Within PET-OMAD-S (machine-learned potential), monoclinic Na2MgZrSeS3 [C2/m] (C2/m atomic arrangement with 44% mixed pairs) is found to have a total energy with respect to the Pm-ordered phase of -0.172 meV per atom.

Within HSE12s, Fe2S3N [C2/m] (C2/m order with 50% unlike pairs) (remark: doubtful: it includes the strain energy of another functional's geometry) is found to have a total energy with respect to the Pm-ordered phase of 131.9 meV per atom.

Within DFT (PBEsol), monoclinic ordered InTe0.25S0.75 [C2/m] (Cm atomic arrangement with 0% mixed pairs) is found to have a total energy with respect to the Pm-ordered phase of 4.100 meV per atom.

Within r2SCAN+rVV10, monoclinic Co3RuNi4Si4 [Cm] (remark: doubtful: it includes the strain energy of another functional's geometry) is found to have a total energy with respect to the Pm-ordered phase of 2.092 meV per atom.